DFT results

Co3RhIr2 (P21/m, No. 11) by r²SCAN -> sizes of spin moments (with spin-orbit coupling, Co) 2.15 μB, sizes of spin moments (with spin-orbit coupling, Rh) 0.65 μB, sizes of spin moments (with spin-orbit coupling, Ir) 0.55 μB, net spin moment (with spin-orbit coupling) 7.83 μB per formula unit